We ran r2SCAN on Tc on Mg's site in MgO in Fm-3m (net spin 2 μB at charge +1 and 1 μB at charge 0) (remark: this method missed its lab check) and found that its donor level (+1/0) above E$_v$ is 3.42 eV and its donor level (+1/0) below E$_c$ is 2.27 eV.

We ran HSE06 on a complex of Y replacing Hf and a vacancy on the O sublattice ($\mathrm{Y_{Hf}}$–$\mathrm{V_{O}}$) in ferroelectric orthorhombic HfO$_2$ (charge +2, spin 1/2, on the O site with 3 Hf at a mean 2.10 Å, about C1 symmetry, nucleus: Hf with 7 O at 2.05 to 2.21 Å, 2.13 Å from the atom with the most spin) (remark: the electron may be partly the host's own; the isotropic part lacks core polarization) and found that its smallest-magnitude principal value of the ¹⁷⁷Hf hyperfine tensor is -21.2 MHz, its intermediate-magnitude principal value of the ¹⁷⁷Hf hyperfine tensor is -22.7 MHz and its ¹⁷⁷Hf A-tensor eigenvalue of largest magnitude is -24.0 MHz.

When a complex of Ca replacing Zr and Cl replacing O ($\mathrm{Ca_{Zr}}$–$\mathrm{Cl_{O}}$) in m-ZrO$_2$ (charge 0, spin 1/2, on the O site with 3 Zr at a mean 2.09 Å, about C1 symmetry, nucleus: Zr with 7 O at 2.06 to 2.24 Å, 2.22 Å from the atom with the most spin) is calculated with HSE06 (remark: this charge is never the stable one; the isotropic part lacks core polarization), the Zr-91 spin-dipolar hyperfine constant A$_{dip}$ (A∥ = A$_{iso}$ + 2A_dip) is -0.80 MHz.

When the recoil ejection of N from the surface of bare TiN(111), ending in Ti (0.93 nm² slab at 0 K, N launched at 9.892 eV along the outward normal from 1.14 Å below the top atom, 6 bonds to substrate Ti, single run) is calculated with r²SCAN molecular dynamics, the force on N at 4.73 fs (positive back toward the surface) is 4.34 eV/Å, the force on N at 10.02 fs (positive back toward the surface) is 0.43 eV/Å, the force on N at 14.6 fs (positive back toward the surface) is -2.40 eV/Å, the force on N at 19.8 fs (positive back toward the surface) is 1.65 eV/Å, the force on N at 24.27 fs (positive back toward the surface) is 4.61 eV/Å and the force on N at 30.63 fs (positive back toward the surface) is 4.08 eV/Å.

We ran r²SCAN ΔSCF on HSE06 geometries on a Si atom (bonded to 3 O at 1.63 to 1.65 Å and 1 Si at 2.53 Å; 1.3 Å from the defect's centre; 4.6 Å into the amorphous SiO2 from the interface) at an O vacancy (charge 0; 5.6 Å into the amorphous SiO2 from the interface) in a stack of SiO$_2$ on (001) silicon (model 3) (remark: atoms' shifts narrowly missed their lab check; one small model of the interface; the frozen core made Si's shifts 12% too large in test molecules; includes this model's interface dipole) and found that its ΔE$_B$(Si 2p) referenced to the mean E$_B$ inside the Si without the defect is 3.61 eV.

When the reaction (CH3)2NNH2* → N(CH3)2* + NH2* on Ru(0001) precovered with 1.3 hfac per nm² (1.59 nm² cell, hfac: hexafluoroacetylacetonate) is calculated with harmonic transition-state theory on rev-vdW-DF2 (remark: this method missed its lab check on clean surfaces' barriers; any barrier to entering the layer is left out; may be too fast, as any rise to the separated fragments isn't counted), the log10 of the probability of reaction per impinging gas molecule at 300 °C, provided the layer does not block it is 0.0.

When Co replacing B ($\mathrm{Co_{B}}$) in BN in F$\bar{4}$3m, cubic (charge +1, spin 1/2, about Cs symmetry, nucleus: B with 4 N at 1.55 to 1.56 Å, 2.65 Å from the atom with the most spin, mean of 2 alike) is calculated with r²SCAN on HSE06 geometries, the ¹¹B quadrupolar coupling constant C$_Q$ is 0.37 MHz and the Voronoi spin population of the atom is 0.007 electrons.

We ran HSE06-D3(BJ) on the band of the O-H stretch of weakly hydrogen-bonded OH bonded to Si (one mode per cell) at the reacting site before the step O-H* + SiMe3(NMe2) → O-SiMe3* + HNMe2 on α-quartz SiO$_2$(10$\bar{1}$0) with a vicinal silanol density of 7.6 nm⁻² (1.3 nm² per periodic cell) (remark: such values missed their lab check in r2SCAN+rVV10) and found that its ω$_{harm}$ is 3704 cm-1.

When a complex of Ga replacing Al and S replacing N ($\mathrm{Ga_{Al}}$–$\mathrm{S_{N}}$) in wurtzite AlN (charge 0, spin 1/2, about Cs symmetry, nucleus: Al with 4 N at 1.87 to 1.90 Å, 4.93 Å from the atom with the most spin, mean of 2 alike) is calculated with r²SCAN on HSE06 geometries (remark: the isotropic part lacks core polarization), the ²⁷Al isotropic hyperfine coupling constant is 32.9 MHz and the ²⁷Al anisotropic hyperfine constant b (A∥ = a + 2b) is 1.27 MHz.

When [Zr(C$_{10}$H$_{14}$N$_2$O$_8$)(H$_2$O)$_2$]²⁺(aq) (dodecahedral, singlet, ligand bound by 2 amine N and 4 carboxyl O, protonated at carboxyl O ×2; ligand, in any protonation state: ethylenediaminetetraacetate) is calculated with ωB97M-V/SMD//B3LYP-D4 with 12 explicit outer waters (remark: a species often fell apart among outer waters), the total IAO charge on the outer water molecules is 0.63 e.

When the gas-phase dissociative ionization e⁻ + ScCl2(SMe) → ScCl2 + SMe⁺ (rearranged) + 2 e⁻ is calculated with PBE0-D3(BJ)//ωB97X-D3(BJ) (remark: not checked against measurements), the thermochemical onset at 0 K is 11.75 eV.

We ran PBEsol + non-self-consistent spin-orbit coupling on rescaled r²SCAN geometries on a freestanding 0.46 nm thick membrane with (111) surface orientation, made of Mo in Im$\bar{3}$m, cubic (number of atomic layers: 5, T: 300 K, transport axis: [1$\bar{2}$1]) (remark: not checked against measurements; very sensitive to the Fermi level) and found that its conductance per unit width in the ballistic limit is 1.54 G₀/nm, its G$_{ballistic}$/A is 0.264 ×10¹⁵ S/m², its ballistic G/A as a fraction of the bulk value is 0.209 and its conductivity ratio σ/σ$_{bulk}$ assuming equal, constant relaxation times is 0.0703.

We ran LAK on r²SCAN geometries on an In atom (bonded to 5 O; to 6 O without the defect; 3.41 Å from the defect) at interstitial H (charge -1; as a hydroxyl; nearest metals Zn at 2.4 Å, Ga at 2.6 Å, Zn at 2.6 Å, Ga at 2.7 Å and Zn at 2.8 Å) in amorphous multicomponent oxide with In, Ga and Zn cations in a mole ratio of 1:1:4 (remark: such values missed their lab check, which had only other elements; a learned potential made the glass; the structure isn't a minimum in HSE06; it may ionize in a larger cell; metals trap two of the electrons, and in HSE06 such forms are almost never as stable as charge +1; includes a lasting rearrangement of the glass; the sign means little, as η is near 1) and found that its C_Q (e²qQ/h) of ¹¹⁵In is 253 MHz.

We ran r2SCAN on an In atom (with a share of the trapped electrons; neighbours O at 2.09, 2.23, 2.31 and 2.49 Å; nearest metal Ga at 3.34 Å; 3.39 Å from the defect) at interstitial H (charge -1; as a hydroxyl; nearest metals Ga at 2.6 Å, In at 2.7 Å, In at 2.7 Å, In at 2.8 Å and Ga at 3.0 Å) in amorphous In-Ga-O with In:Ga = 2:1 (remark: such values missed their lab check, which had only other elements; a learned potential made the glass; it may ionize in a larger cell; metals trap two of the electrons, and in HSE06 such forms are almost never as stable as charge +1; the sign means little, as η is near 1) and found that its C_Q (e²qQ/h) of ¹¹⁵In is -218 MHz and its asymmetry η$_Q$ of the quadrupole coupling tensor is 0.99.

We ran RPBE//rev-vdW-DF2 on the surface reaction SiH$_3$N(CH$_3$)$_2$* → N(CH$_3$)$_2$* + SiH$_3$* on CoSi(100) (Co/Si termination) precovered with 0.6 iPr-dad/nm² (1.56 nm² cell, iPr-dad: 1,4-diisopropyl-1,4-diazabutadiene) (remark: it may split as it lands; only an estimate, as no saddle converged) and found that its activation energy from the adsorbed reactant is 0.66 eV.

When a Hf atom (bonded to 6 O at 2.08 to 2.22 Å; 2.9 Å into the amorphous HfO2 from the electrode's outer plane) in a stack of TiN(111)/a-HfO$_2$/TiN(111) stack with 5.2 extra O atoms per nm² is calculated with r2SCAN (remark: one small model of the interface; the stack has a lower, rebuilt form), the ground-state Bader charge of Hf is 2.58 e and the core-hole-induced increase in on-site electron occupation for bands within about 1 eV of E$_F$ is 0.72.

When arsenic vacancy near the Al$_2$O$_3$/In$_{0.5}$Ga$_{0.5}$As(110) interface (IF 1, upper (110) In$_{0.5}$Ga$_{0.5}$As face against Al$_2$O$_3$, depth 5.0 Å in In$_{0.5}$Ga$_{0.5}$As, NN: 2 Ga, 2 In) is calculated with HSE06 (remark: one site in one model; includes a wider rearrangement of the stack; this method missed its lab check), the effective electron correlation energy, U_eff, of the defect in charge state 0 is -0.44 eV.

When a complex of Si replacing Al and Zn replacing Al ($\mathrm{Si_{Al}}$–$\mathrm{Zn_{Al}}$) in corundum (Al$_2$O$_3$) (charge +1, spin 1/2, about C1 symmetry, nucleus: Zn with 6 O at 1.92 to 2.24 Å, part of the defect, 2.07 Å from the atom with the most spin) is calculated with r²SCAN on HSE06 geometries (remark: the isotropic part lacks core polarization), the isotropic hyperfine coupling constant of ⁶⁷Zn is -52.7 MHz and the axial hyperfine parameter b(⁶⁷Zn) (where A∥ = a + 2b) is -19.0 MHz.

When an O atom (bonded to 1 In and 2 Zn; to 1 In and 3 Zn without the defect; 3.45 Å from the defect) at interstitial H (charge +1; as a hydroxyl; nearest metals Zn at 2.3 Å, In at 2.7 Å, Zn at 2.8 Å, In at 2.9 Å and Zn at 3.0 Å) in amorphous In-Zn-O with In:Zn = 1:2 is calculated with HSE06 on r²SCAN geometries (remark: such values missed their lab check; a learned potential made the glass; includes a lasting rearrangement of the glass), the ¹⁷O quadrupole coupling constant (C_Q) is 5.06 MHz.

We ran HSE06 on r²SCAN geometries on an O atom (bonded to 1 In and 2 Zn; 3.69 Å from the defect) at an O vacancy (charge +2; the missing O was bonded to 4 Zn; nearest metals Zn at 2.4 Å, Zn at 2.8 Å, Zn at 3.0 Å, Zn at 3.1 Å and Ga at 3.6 Å) in amorphous multicomponent oxide with In, Ga and Zn cations in a mole ratio of 1:3:6 (remark: such values missed their lab check; a learned potential made the glass; includes a lasting rearrangement of the glass) and found that its ¹⁷O quadrupole coupling constant (C_Q) is 5.34 MHz.

When SiHCl$_3$* → SiHCl$_2$* + Cl* on the Si-terminated MnP-type RhSi(011) surface (b < a < c setting) with 12.6 Si nm⁻² preadsorbed (slab cell with a surface area of 1.58 nm²) is calculated with optB88-vdW//rev-vdW-DF2 (remark: not checked against measurements; the surface itself rearranges; the search may have missed a lower arrangement of the layer), the energy change of the surface reaction, each species adsorbed on its own is -0.91 eV.

When the Si-Br cleavage reaction between the OH⁻ anion and halogen-etched silicon in aqueous media (cluster model: Si(SiH$_3$)$_3$-Br) (extra explicit H2O: 6, etchant: 1 mol/L, pathway: direct, no adduct) is calculated with r²SCAN-D4/SMD//B3LYP-D4 (remark: this method missed its lab check; no saddle was found, so a constrained structure stands in for it), the free energy of activation for Si–O bond formation with Si–Br bond cleavage and 2 hydrogen transfers at 25 °C, measured from the isolated reactants is 31.3 kJ/mol.

We ran HSE06 on a complex of Sn replacing Ge and a vacancy on the Si sublattice ($\mathrm{Sn_{Ge}}$–$\mathrm{V_{Si}}$) in zinc-blende Si$_{0.5}$Ge$_{0.5}$ (an ordered alloy, charge +1, spin 1/2, about Cs symmetry, nucleus: Ge with 3 Si at 2.40 to 2.44 Å, 3.86 Å from the atom with the most spin, mean of 2 alike) (remark: sensitive to the k-mesh) and found that its Voronoi spin population of the atom is 0.080 electrons, its integrated s spin density inside the atomic PAW sphere is 0.007 electrons, its p-projected spin magnetization within the atom's PAW sphere is 0.037 electrons and its atomic d spin population ρ$_d$ (PAW sphere) is 0.001 electrons.

When a Zn atom (bonded to 4 O at 1.87 to 2.04 Å) (the higher in coupling of 2 such) in amorphous In-Ga-Zn oxide (In:Ga:Zn = 2:1:3) (defect-free, quenched sample 7) is calculated with r²SCAN with semicore states (remark: such values missed their lab check; a learned potential made the glass), the ⁶⁷Zn quadrupolar coupling constant C_Q is 20.9 MHz.